Simulation summary

[r²SCAN] tetragonal Nb-Ir-Pt compound Nb₃Ir₂Pt in P4/mmm, tetragonal: density of states at the Fermi level = 0.79 per eV per atom
[r²SCAN] rhombohedral Zr-Ru-In compound Zr₆RuIn in R3̄, rhombohedral: density of states at the Fermi level = 1.04 per eV per atom
[r²SCAN] tetragonal La-Mg-Pd compound La₃MgPd₂ in P4/mmm, tetragonal: density of states at the Fermi level = 0.85 per eV per atom
[r²SCAN] orthorhombic indium tantalum sulfide (InTa₂S₄) in Imm2, orthorhombic: density of states at the Fermi level = 0.32 per eV per atom
[r²SCAN] monoclinic Hf-Ta-Ga compound Hf₂Ta₃Ga₄ in P2₁/c, monoclinic: density of states at the Fermi level = 0.48 per eV per atom
[r²SCAN] orthorhombic manganese copper zinc nitride (Mn₄CuZnN₂) in Amm2, orthorhombic: density of states at the Fermi level = 0.27 per eV per atom
[r²SCAN] monoclinic Sr-Pd-Sn compound SrPdSn in P2₁/c, monoclinic: density of states at the Fermi level = 0.25 per eV per atom
[r²SCAN] monoclinic hafnium nickel phosphide (HfNi₁₁P) in C2/m, monoclinic: density of states at the Fermi level = 1.01 per eV per atom
[r²SCAN] tetragonal Mg-Rh-Zn compound MgRh₅Zn₄ in P4/mmm, tetragonal: density of states at the Fermi level = 0.49 per eV per atom
[r²SCAN] FeCo5Zn2B2 in P4/mbm: density of states at the Fermi level = 0.45 per eV per atom
[r²SCAN] V6W5Ru in Immm: density of states at the Fermi level = 0.49 per eV per atom
[r²SCAN] monoclinic titanium nickel palladium antimonide (Ti₃Ni₂Pd₂Sb₄) in Pm, monoclinic: density of states at the Fermi level = 0.24 per eV per atom
[r²SCAN] rhombohedral Ag-Zn-Ga compound Ag₈ZnGa₆ in R3̄, rhombohedral: density of states at the Fermi level = 0.26 per eV per atom
[r²SCAN+rVV10] FePtTe4 in P2/m: density of states at the Fermi level = 0.40 per eV per atom
[r²SCAN] orthorhombic Sc-Mg-Cu compound ScMg₅Cu₆ in Cmmm, orthorhombic: density of states at the Fermi level = 0.36 per eV per atom
[r²SCAN] orthorhombic Ni-Pd-Pt compound Ni₄PdPt₅ in Pmmm, orthorhombic: density of states at the Fermi level = 0.90 per eV per atom
[r²SCAN+rVV10] rhombohedral potassium indium neptunium selenide (K₄InNp₃Se₈) in R3̄m, rhombohedral: density of states at the Fermi level = 0.11 per eV per atom
[r²SCAN] MgNiSi2 in P21/m: density of states at the Fermi level = 0.28 per eV per atom
[r²SCAN] rhombohedral Sc-Rh-Ag-Ga compound Sc₄RhAgGa₂ in R3̄m, rhombohedral: density of states at the Fermi level = 0.55 per eV per atom
[r²SCAN] orthorhombic Pr-Ag-Sn compound Pr₃Ag₄Sn₄ in Immm, orthorhombic: density of states at the Fermi level = 0.20 per eV per atom
[r²SCAN] Y2RhIr3Ga4 in P-4m2: density of states at the Fermi level = 0.43 per eV per atom
[r²SCAN] La2Ag15In2 in R-3m: density of states at the Fermi level = 0.52 per eV per atom
[r²SCAN] orthorhombic Sc₅SeS₄ in Immm, orthorhombic: density of states at the Fermi level = 0.53 per eV per atom
[r²SCAN] rhombohedral Fr₂TaPo₃O₁₂ in R3̄m, rhombohedral: density of states at the Fermi level = 0.18 per eV per atom